Simulation summary

formula, system, functional, remark, result
a free-standing (001) film of 6 cation layers cut from polar orthorhombic (Pca21) HfO2, "polar axis c, 1×2 cell, with 2 × (OH⁻ added on the positive face and H⁺ added on the negative face), doped with 1 Si for Hf per 52 Å² cell, dopants in the middle layers", LDA on r²SCAN+rVV10 geometries, not checked against measurements, "ΔE_sol (reactant α-cristobalite, product m-HfO2) 1.292 eV per Si"
"Si0.5Ge0.5 (001) surface, 2×1 reconstruction, no adsorbates", "reaction GeH4(g) → GeH3* + H* (dissociative adsorption) at the two atoms of one dimer (bare Si and bare Si), slab model with a 2.46 nm² lateral cell", transition-state theory on rev-vdW-DF2//r²SCAN+rVV10, r2SCAN+rVV10 missed its lab check on barriers; one random arrangement of the alloy, "lg(r/s⁻¹) per free surface site, gas → TS, 1 Torr, 400 °C 2.0; lg(r/s⁻¹) per free surface site, gas → TS, 1 Torr, 600 °C 2.2; lg(r/s⁻¹) per free surface site, gas → TS, 1 Torr, 800 °C 2.4; lg(r/s⁻¹) per free surface site, gas → TS, 1 Torr, 1000 °C 2.6; lg(k/s⁻¹), adsorbed state → TS, at 400 °C 9.4; lg(k/s⁻¹), adsorbed state → TS, at 600 °C 10.0"
silicon, "defect pair of a substitutional selenium impurity and a silicon vacancy, M_tot = 1 μ_B at q = +1, M_tot = 2 μ_B at q = 0", DFT (r2SCAN), the spin is unsure; such values missed their lab check, "structural relaxation energy of the q = +1 state from the atomic positions of the q = 0 state 0.15 eV; Huang–Rhys factor on the q = +1 potential energy surface, starting from the q = 0 structure 12; effective phonon frequency ħΩ for charge state +1 in the +1/0 configuration coordinate diagram 13 meV; structural relaxation energy of the q = 0 state from the atomic positions of the q = +1 state 0.20 eV; Huang–Rhys factor on the q = 0 potential energy surface, starting from the q = +1 structure 14; effective phonon frequency ħΩ for charge state 0 in the +1/0 configuration coordinate diagram 14 meV"
amorphous phase of Si2N2O, "reaction Si-N + NH3 → Si-NH2 + H-N of one molecule with one Si-N bond, one bond chosen as representative, 1.75 Å long, coordination 4 N at the attacked Si and 3 Si at the leaving N, angles to the bond at that N 90° and 151°", r²SCAN+rVV10, not checked against measurements; a learned potential made the glass; other bonds change too, energy of the pre-reaction complex relative to the gas-phase molecule and the bare glass 0.50 eV
elementary step cyclo[C(CHCH3)CHCHCHCH]* → cyclo[C(CHCH2)CHCHCHCH]* + H* on the Ir(111) surface, -, RPBE//rev-vdW-DF2, -, barrier height from the adsorbed reactant to the transition state 0.87 eV; transition-state energy relative to the gas-phase reactant -0.80 eV
two-atom system of uncharged Al and Ag in free space, "lowest state found, head-on (180° c.m. scattering), c.m. energies", scalar-relativistic LDA, not checked against measurements, minimum internuclear distance at a collision energy of 1 eV 1.742 Å; minimum internuclear distance at a collision energy of 3 eV 1.651 Å; minimum internuclear distance at a collision energy of 10 eV 1.469 Å; minimum internuclear distance at a collision energy of 30 eV 1.250 Å; minimum internuclear distance at a collision energy of 100 eV 0.997 Å; minimum internuclear distance at a collision energy of 300 eV 0.762 Å
"bare Mo(110) vs. AlN(0001) with every outermost Al atom capped, NH2:NH3 = 3:1", "initial uptake of MoO2Cl2 after the inhibitor (dimethylamino)trimethylsilane (100 Pa; a full layer wherever it stays), 10 Pa precursor partial pressure", transition-state theory on r²SCAN+rVV10 (no better than guessing on published processes), "this method missed its lab check on sticking probabilities; first steps on ideal surfaces, not a film's selectivity; the limits are for a further step that takes 1 s or no time; this approach missed its lab check on selectivity; uptake on AlN is rough; uptake on Mo(110) may be too high", lower limit of log10 r_uptake(Mo(110)) − log10 r_uptake(AlN) at 250 °C 2.1; lower limit of log10 r_uptake(Mo(110)) − log10 r_uptake(AlN) at 400 °C 2.9; lower limit of log10 r_uptake(Mo(110)) − log10 r_uptake(AlN) at 550 °C 3.4; upper estimate of log10 of the uptake rate on Mo(110) relative to AlN at 250 °C 5.4; upper estimate of log10 of the uptake rate on Mo(110) relative to AlN at 400 °C 5.5; upper estimate of log10 of the uptake rate on Mo(110) relative to AlN at 550 °C 5.5
Au_S defect in a free-standing 2H-WS2 monolayer, -, dielectric-dependent range-separated hybrid r²SCAN, such values missed their lab check, transition level ε(+1/0) measured from the VBM 1.31 eV; transition level ε(+1/0) measured down from the CBM 1.62 eV; position of the +1/0 defect transition level relative to E_vac -5.13 eV; transition level ε(0/−1) measured from the VBM 2.37 eV; transition level ε(0/−1) measured down from the CBM 0.56 eV; position of the 0/-1 defect transition level relative to E_vac -4.06 eV
[Bi(C2H3N3)(H2O)7]³⁺ dissolved in water, "square antiprismatic, singlet, ligand bound by 1 ring N, protonated at ring N; ligand, in any protonation state: 1,2,4-triazole", ωB97M-V/SMD//B3LYP-D4 with 12 explicit outer waters, -, sum of IAO charges on the outer-shell water molecules 0.63 e
2H-molybdenum diselenide, silicon atom occupying a selenium lattice site, hybrid DFT (HSE06), -, transition level ε(0/−1) measured from the VBM 0.65 eV; transition level ε(0/−1) measured down from the CBM 0.77 eV
a-InZnO (In:Zn = 5:1), "In atom (with a share of the trapped electrons; neighbours O at 2.15, 2.17, 2.24, 2.24 and 2.62 Å; nearest metal In at 2.76 Å; 2.96 Å from the defect) at interstitial H (charge -1; as a hydroxyl; nearest metals In at 2.5 Å, In at 2.6 Å, In at 2.6 Å, In at 2.7 Å and In at 3.0 Å)", r²SCAN ΔSCF, "not checked against measurements; a learned potential made the glass; it may ionize in a larger cell; metals trap two of the electrons, and in HSE06 such forms are almost never as stable as charge +1; includes a lasting rearrangement of the glass; without the cell's charged background, about 0.2 eV higher per unit of positive charge", XPS chemical shift ΔEb of the In 3d level relative to its mean in the defect-free film -0.25 eV
"surface-bound NHNH on (001)-oriented, Mo/N-terminated beta-phase Mo2N", -, detailed balance with unit sticking on rev-vdW-DF2, this method missed its lab check on binding energies, "desorption rate constant at 200 °C, log10(k/s⁻¹) -20.1; desorption rate constant at 300 °C, log10(k/s⁻¹) -13.5; desorption rate constant at 400 °C, log10(k/s⁻¹) -8.9"